| compound | functional | remark | result |
|---|---|---|---|
| BHOC(CF3)(CHC(CF3)(O))* → BOC(CF3)(CHC(CF3)(O))* + H* on Ru(0001) | harmonic transition-state theory on optB88-vdW//rev-vdW-DF2 | the same calculation in rev-vdW-DF2 missed its lab check on barriers | log10 of the forward rate constant in s⁻¹ (200 °C) 11.4; log10 of the forward rate constant in s⁻¹ (300 °C) 11.7; log10 of the forward rate constant in s⁻¹ (400 °C) 12.0; log10 of the backward rate constant in s⁻¹ (300 °C, per site at unit coverages) 11.6 |
| surface reaction MoI2* + H* ⟶ MoI* + HI* on the Mo(111) slab | harmonic transition-state theory on RPBE//rev-vdW-DF2 | a much lower path may exist; no saddle was found on the path | log10 of the forward rate constant in s⁻¹ (200 °C, per site at unit coverages) -13.2; log10 of the forward rate constant in s⁻¹ (300 °C, per site at unit coverages) -8.0; log10 of the forward rate constant in s⁻¹ (400 °C, per site at unit coverages) -4.3; log10 of the backward rate constant in s⁻¹ (300 °C, per site at unit coverages) 12.5 |